Simulation summary

Q: What does DD-PBE0 on HSE06 geometries give for Nb on Zr's site next to interstitial O in monoclinic ZrO2 in P21/c (charge -2, spin 1/2, about C1 symmetry, nucleus: Zr with 8 O at 2.08 to 2.52 Å, 3.39 Å from the atom with the most spin) (remark: hardly checked against measurements for such a metal; the isotropic part lacks core polarization)?
A: The Zr-91 spin-dipolar hyperfine constant A$_{dip}$ (A∥ = A$_{iso}$ + 2A_dip) is 0.49 MHz.

Task: estimate the DD-PBE0 on HSE06 geometries result for the F-Sc pair ($\mathrm{F_{O}}$–$\mathrm{Sc_{Hf}}$) in HfZrO$_{4}$ in No. 7 (polar orthorhombic phase, Hf and Zr in alternate (001) planes, charge -1, spin 1/2, on the O site with 2 Hf and 1 Zr at a mean 2.11 Å, about C1 symmetry, nucleus: Zr with 7 O at 2.06 to 2.26 Å, 3.52 Å from the atom with the most spin) (remark: hardly checked against measurements for such a metal; the orbital term is left out, and may be large; the isotropic part lacks core polarization).
Answer: Zr-91 spin-dipolar hyperfine constant A$_{dip}$ (A∥ = A$_{iso}$ + 2A_dip) 1.16 MHz